First-principles data

HSE06 on r2SCAN+rVV10 geometries run on antipolar orthorhombic (Pbca) ZrO2 where Ca occupies 3.12% of the cation sites and the O sublattice has 1.56% compensating and 3.12% uncompensated vacancies, cell and ions relaxed to zero stress, single Zr31CaO61 SQS cell (remark: not checked against measurements) finished: highest occupied state relative to that of the ferroelectric Pca2_1 phase (anion alignment) = -0.17 eV, conduction band minimum relative to that of the polar Pca21 phase (aligned at the anions) = -0.05 eV
r2SCAN+rVV10 run on Lu-substituted polar orthorhombic HfO2 with Lu on 6.25% of cation sites and 1.56% of the O sites vacant to compensate it, in-plane cell vectors of the polar phase's (111) plane scaled by -2% biaxial strain, own orientation of lowest energy, one special quasi-random Hf30Lu2O63 cell finished: ECN of Lu = 6.3, average bond length of Lu = 2.198 angstrom, ECN of Hf = 6.7, average bond length of Hf = 2.115 angstrom, ECN of O = 3.4, average bond length of O = 2.118 angstrom